When Sr2LaRuO6 (P-1) (on the lattice of Ba2LaRuO6) is calculated with r²SCAN, the highest spin magnetic moment among all atomic sites is 2.142 μB. When LiPtZr3Hf3 (R3) is calculated with GGA-PBEsol (remark: without LO-TO splitting), the highest optical phonon frequency at Γ is 400 cm⁻¹. We ran GGA-PBEsol on Ni4PdPt3 (Pmm2) and found that its crystal density is 14.96 g cm⁻³, its average nearest-neighbor distance is 2.519 angstrom, its cell parameter a is 2.668 angstrom, its b is 3.602 angstrom, its unit-cell parameter c is 10.70 angstrom and its average nearest-neighbor distance at the 12-coordinate Pt site is 2.667 angstrom. When In2BiLaO6 (P-6m2) is calculated with HSE, the heat of formation is -2.0 eV per atom.